Computed values

formula; space group; system; functional; lowest optical phonon at the zone centre (negative if imaginary) [cm⁻¹]
Ga₃AlAs₄; Cm, #8; -0.5% (001) biaxial strain; GFN1-xTB (tight binding); 43.79
GaAlPSb; R3m, #160; -; PET-OMat-S (machine-learned potential); 66.23